Simulation summary

| Crystal | Symmetry | Case | Method | Result |
|---|---|---|---|---|
| Ga₃In₄PAs₆ | P1 | point defect Asᵢ (q = 0), 28-atom cell | r2SCAN | calculated energy separation between the highest filled and lowest empty states 0.000 eV |
| In₃PAsSb | P4̄m2 | point defect Ge(In) (next to 2 As and 2 P), 1 in 12 | HSE06 | calculated energy separation between the highest filled and lowest empty states 0.000 eV |
| ordered Sn₀.₂Ge₀.₈Se₀.₈Te₀.₂ | Cm | point defect Teᵢ (q = 0), 30-atom cell | HSE06 | calculated energy separation between the highest filled and lowest empty states 0.135 eV |
| chalcopyrite CdSiSb₂ | - | vanadium dopant on a Si site, 1 in 8 | CAM-B3LYP | calculated energy separation between the highest filled and lowest empty states 2.378 eV; highest spin moment of any atom 2.042 μ_B |
| Cd4Zn4S7Te | Pm | - | LDA | calculated energy separation between the highest filled and lowest empty states 0.184 eV |
| Ga₂GeO₅ | Pnnm | vanadium dopant on a Ge site, 1 in 4 | CAM-B3LYP | calculated energy separation between the highest filled and lowest empty states 6.404 eV; net spin magnetization integrated over the cell 1 μ_B |
| ordered Ba₂Si₀.₅Ge₀.₅ | R3̄m | - | r2SCAN50 | calculated energy separation between the highest filled and lowest empty states 2.084 eV |
| ordered W₀.₂₅Mo₀.₇₅STe | P6̄m2 | point defect Vac(S) (q = 0) (next to 3 W), 48-atom cell | r2SCAN | calculated energy separation between the highest filled and lowest empty states 0.000 eV |